At the r2SCAN with spin–orbit coupling level, Na2 Sb2 Se6 Zr1 in C2/m shows a SOC-induced valence-band spin splitting of 0.00 meV, a valence-band spin-splitting strength α$_{v}$ of 0.00 eV Å, a conduction band spin-splitting energy of 0.00 meV and a k-linear conduction-band spin-splitting coefficient of 0.00 eV Å.

At the DFT (r2SCAN) level, the 119Sn Mössbauer spectrum of Ag12Ga3Sn in P4/mmm shows a Sn isomer shift relative to CaSnO$_{3}$ or SnO$_{2}$ of 2.11 mm/s and a quadrupole splitting (QS) at the Sn site of -0.12 mm/s.

According to DFT (r2SCAN), NiIr2Zn3 in Cmmm has a cell volume per atom of 13.0 Å³ per atom.

According to r2SCAN shifted to the HSE06 gap, thallium barium protactinium oxide (Tl$_{3}$Ba$_{2}$PaO$_{6}$) in C2/m has a refractive index at 589 nm at 6° to the c axis of 2.39, a refractive index nearly perpendicular to (100) at a wavelength of 589 nm of 2.41 and a RI at 589 nm (along b) of 2.43.

At the DFT (r2SCAN) level, yttrium diselenide (YSe$_{2}$) in P2$_{1}$/c shows a distance to the convex hull of 23 meV/atom, a cohesive energy of 4.87 eV/atom and a volumetric mass density of 5.87 g/cm3.

At the DFT (r2SCAN) level, La$_{5}$Co$_{2}$Pt intermetallic in I4/mcm shows a minimum Co–Co interatomic distance of 2.81 Å, a d$_{NN}$(La–Co) of 2.89 Å and a d$_{NN}$(La–Pt) of 3.25 Å.

According to DFT (r2SCAN), Ra2CdMoO6 in Fm-3m has a distance to the convex hull of 0.0 meV/atom, a cohesive energy of 5.13 eV/atom, a volumetric mass density of 8.35 g/cm3 and a ΔH$_{f}$ (incl. SOC) of -2.464 eV/atom.

According to r2SCAN+U shifted to the HSE06 gap, Li1 Ni1 O8 Rb5 Si2 in C2/c has a RI at 589 nm (along b) of 1.60, a refractive index at 589 nm at 31° to the c axis of 1.61 and a refractive index at 589 nm for light polarized at 43° to a of 1.66.

According to DFT (r2SCAN), DyAuIn intermetallic in P$\bar{6}$2m has a real permittivity ε′ at 633 nm of 1.8 and an imaginary permittivity ε″ at 633 nm of 21.

At the r2SCAN+U level, Rb2MoF6 in P-3m1 shows a CBM effective mass of 14.00 m0.

According to DFT (r2SCAN), La2Ni3PtGa4 in P-4m2 has a worst-axis resistivity scaling figure of merit ρ$_{0}$ × λ of 26.7 ×10⁻¹⁶ Ω m².

According to hybrid DFT (HSE06), silver iridium fluoride (AgIrF$_{6}$) in R$\bar{3}$ has a calculated E$_{g}$ of 1.37 eV.